Simulation summary

- NbTe3Br6 in P-1: r²SCAN+rVV10 energy of formation -0.6 eV per atom
- hexagonal LuCsOF2 in P6_3/mmc, nonmagnetic calculation: HSE06 hybrid DFT energy of formation -3.3 eV per atom
- rhombohedral NbSBr in R3m: r²SCAN+rVV10 energy of formation -1.3 eV per atom
- monoclinic CsNaLi2N12 in C2/m: r2SCAN meta-GGA energy of formation -0.1 eV per atom
- K2RuTaO6 in Fm-3m: HSE06 hybrid DFT energy of formation -2.0 eV per atom
- monoclinic ScNaP2Se6 in P2/c: r2SCAN meta-GGA energy of formation -0.8 eV per atom
- orthorhombic Al9Y3Li2 in Immm: DFT (PBE) energy of formation -0.4 eV per atom
- rhombohedral Al3Pd2Ru2Sc in R3m: r2SCAN meta-GGA energy of formation -0.8 eV per atom
- rhombohedral Cu4KGe2 in R-3m: r²SCAN+rVV10 energy of formation 0.0 eV per atom
- monoclinic strontia (SrO) in Pm: r2SCAN meta-GGA energy of formation -2.8 eV per atom [experimental value: SrO (Fm-3m): formation enthalpy = -592 kJ/mol (298 K)]
- BaAl2GeS6 in P1: r²SCANh energy of formation -1.4 eV per atom
- tetragonal Au2SrS2 in I4_1/amd: r²SCAN+rVV10 energy of formation -1.0 eV per atom
- Fe3B2 in Pnma: DFT (PBE) energy of formation -0.2 eV per atom
- tetragonal PbInLi2 in P4/mmm: r2SCAN meta-GGA energy of formation -0.3 eV per atom
- orthorhombic Be2Ni in Fddd: r2SCAN meta-GGA energy of formation -0.3 eV per atom
- orthorhombic CdHg2O3 in Cmcm: r²SCAN+rVV10 energy of formation -0.7 eV per atom
- orthorhombic Cr2TiScB6 in Amm2, nonmagnetic calculation: r2SCAN meta-GGA energy of formation -0.7 eV per atom
- NaCaCl3 in Cmcm: DFT (PBEsol) energy of formation -2.2 eV per atom
- Zr2AsPSe2 in P-4m2: r2SCAN meta-GGA energy of formation -1.2 eV per atom
- lithiated spinel VLiO2: r2SCAN meta-GGA energy of formation -2.5 eV per atom
- orthorhombic RbF·2H2O in Fmm2: r2SCAN meta-GGA energy of formation -1.5 eV per atom
- Eu2YBe2Si4 in P-3m1: r2SCAN meta-GGA energy of formation -0.6 eV per atom
- orthorhombic Mn3CaTe4 in Fdd2: r²SCAN+rVV10 energy of formation -0.8 eV per atom
- monoclinic MnKS2 in C2/c: r²SCAN+rVV10 energy of formation -1.1 eV per atom
- trigonal IrMn2Hf3 in P-3m1: r2SCAN meta-GGA energy of formation -0.4 eV per atom
- trigonal Rh6Os3Hf7Mg2 in P-3m1: DFT (PBE) energy of formation -0.8 eV per atom
- monoclinic trilithium niobate (Li3NbO4) in P2_1/m: r2SCAN meta-GGA energy of formation -2.6 eV per atom
- monoclinic Ni3Sb2Te2 in Cm: r2SCAN meta-GGA energy of formation -0.2 eV per atom
- Ni2InSe3 in R-3m: DFT (PBE) energy of formation -0.3 eV per atom
- tetragonal MnSr2O3F in P4/nmm: HSE06 hybrid DFT energy of formation -2.8 eV per atom
- SbSI in F-43m: r2SCAN meta-GGA energy of formation -0.3 eV per atom [experimental value: SbSI (phase not stated): formation enthalpy = -25.4 kcal/mol (vapour pressure measurement)]
- tetragonal CaNa2SbH in P4/mmm: r²SCAN+rVV10 energy of formation -0.7 eV per atom